Simulation summary

DFT (r2SCAN) run on niobium gold carbide Nb2AuC in P6_3/mmc, hexagonal, B-on-C substitution (B_{C}), 1/8 substitution finished: energy of substitution = 0.48 eV